When Ga3W on amorphous HfSiO4 is calculated with r2SCAN meta-GGA (remark: a learned potential made the glass), the separated-electrode WF is 4.26 eV and the work of separation with slabs frozen at the interface geometry is 0.355 J/m2. We ran r2SCAN meta-GGA on Zr3Pt on amorphous HfO2 (remark: a learned potential made the glass) and found that its separated-electrode WF is 3.37 eV and its work of separation with slabs frozen at the interface geometry is 3.56 J/m2. When MoRe on amorphous Al2O3 is calculated with r2SCAN meta-GGA (remark: a learned potential made the glass), the separated-electrode WF is 3.94 eV and the work of separation with slabs frozen at the interface geometry is 2.48 J/m2. When CuMg on amorphous ZrO2 is calculated with r2SCAN meta-GGA (remark: a learned potential made the glass), the separated-electrode WF is 3.47 eV and the work of separation with slabs frozen at the interface geometry is 1.97 J/m2. When HfTi on amorphous Al2O3 is calculated with r2SCAN meta-GGA (remark: a learned potential made the glass), the separated-electrode WF is 3.53 eV and the work of separation with slabs frozen at the interface geometry is 4.09 J/m2. When Y3Ti on amorphous ZrO2 is calculated with r2SCAN meta-GGA (remark: a learned potential made the glass), the separated-electrode WF is 3.09 eV. We ran r2SCAN meta-GGA on a Lu3Bi electrode on a-Al2O3 (remark: a learned potential made the glass) and found that its separated-electrode WF is 3.09 eV and its work of separation with slabs frozen at the interface geometry is 2.43 J/m2. When a Ni3Zn electrode on a-ZrO2 is calculated with r2SCAN meta-GGA (remark: a learned potential made the glass), the separated-electrode WF is 4.30 eV and the work of separation with slabs frozen at the interface geometry is 1.64 J/m2. We ran r2SCAN meta-GGA on a Be3Tl electrode on a-Al2O3 (remark: a learned potential made the glass) and found that its separated-electrode WF is 4.01 eV and its work of separation with slabs frozen at the interface geometry is 1.87 J/m2. We ran r2SCAN meta-GGA on a Ru3Ag electrode on a-ZrO2 (remark: a learned potential made the glass) and found that its separated-electrode WF is 4.18 eV and its work of separation with slabs frozen at the interface geometry is 1.11 J/m2. We ran r2SCAN meta-GGA on SnSr on amorphous HfO2 (remark: a learned potential made the glass) and found that its separated-electrode WF is 2.63 eV and its work of separation with slabs frozen at the interface geometry is 1.81 J/m2. We ran r2SCAN meta-GGA on an Al3Ni electrode on a-HfO2 (remark: a learned potential made the glass) and found that its separated-electrode WF is 4.15 eV and its work of separation with slabs frozen at the interface geometry is 1.76 J/m2. When a LaW electrode on a-ZrO2 is calculated with r2SCAN meta-GGA (remark: a learned potential made the glass), the separated-electrode WF is 2.71 eV and the work of separation with slabs frozen at the interface geometry is 3.39 J/m2. We ran r2SCAN meta-GGA on a Pt3Au electrode on a-ZrO2 (remark: a learned potential made the glass) and found that its separated-electrode WF is 5.29 eV and its work of separation with slabs frozen at the interface geometry is 1.26 J/m2. When an Ag electrode on a-Al2O3 is calculated with r2SCAN meta-GGA (remark: a learned potential made the glass), the separated-electrode WF is 4.04 eV and the work of separation with slabs frozen at the interface geometry is 0.517 J/m2. When a HfSc electrode on a-Al2O3 is calculated with r2SCAN meta-GGA (remark: a learned potential made the glass), the separated-electrode WF is 3.11 eV and the work of separation with slabs frozen at the interface geometry is 4.24 J/m2. We ran r2SCAN meta-GGA on an Ir3Hf electrode on a-Al2O3 (remark: a learned potential made the glass) and found that its separated-electrode WF is 4.18 eV and its work of separation with slabs frozen at the interface geometry is 2.30 J/m2. When a Cd3Ti electrode on a-Al2O3 is calculated with r2SCAN meta-GGA (remark: a learned potential made the glass), the separated-electrode WF is 3.76 eV and the work of separation with slabs frozen at the interface geometry is 1.03 J/m2. When a Zr3Pt electrode on a-Al2O3 is calculated with r2SCAN meta-GGA (remark: a learned potential made the glass), the separated-electrode WF is 3.41 eV and the work of separation with slabs frozen at the interface geometry is 3.34 J/m2. When a Sn3Al electrode on a-Al2O3 is calculated with r2SCAN meta-GGA (remark: a learned potential made the glass), the separated-electrode WF is 4.20 eV and the work of separation with slabs frozen at the interface geometry is 0.791 J/m2. We ran r2SCAN meta-GGA on a Mo electrode on a-HfO2 (remark: a learned potential made the glass) and found that its separated-electrode WF is 4.02 eV and its work of separation with slabs frozen at the interface geometry is 2.77 J/m2. We ran r2SCAN meta-GGA on MgNi on amorphous HfSiO4 (remark: a learned potential made the glass) and found that its separated-electrode WF is 3.28 eV and its work of separation with slabs frozen at the interface geometry is 1.33 J/m2. When Ta3Ti on amorphous Al2O3 is calculated with r2SCAN meta-GGA (remark: a learned potential made the glass), the separated-electrode WF is 3.65 eV and the work of separation with slabs frozen at the interface geometry is 3.47 J/m2. When IrMg on amorphous ZrO2 is calculated with r2SCAN meta-GGA (remark: a learned potential made the glass), the separated-electrode WF is 3.41 eV and the work of separation with slabs frozen at the interface geometry is 2.79 J/m2. When a RuTa electrode on a-ZrO2 is calculated with r2SCAN meta-GGA (remark: a learned potential made the glass), the separated-electrode WF is 4.14 eV and the work of separation with slabs frozen at the interface geometry is 3.33 J/m2. When AuSb on amorphous ZrO2 is calculated with r2SCAN meta-GGA (remark: a learned potential made the glass), the separated-electrode WF is 4.60 eV and the work of separation with slabs frozen at the interface geometry is 0.299 J/m2. When Nb3Si on amorphous Al2O3 is calculated with r2SCAN meta-GGA (remark: a learned potential made the glass), the separated-electrode WF is 3.75 eV and the work of separation with slabs frozen at the interface geometry is 1.81 J/m2. We ran r2SCAN meta-GGA on a Co3Ag electrode on a-Al2O3 (remark: a learned potential made the glass) and found that its separated-electrode WF is 3.99 eV and its work of separation with slabs frozen at the interface geometry is 0.710 J/m2. We ran r2SCAN meta-GGA on an AlPb electrode on a-HfO2 (remark: a learned potential made the glass) and found that its separated-electrode WF is 4.04 eV and its work of separation with slabs frozen at the interface geometry is 1.16 J/m2.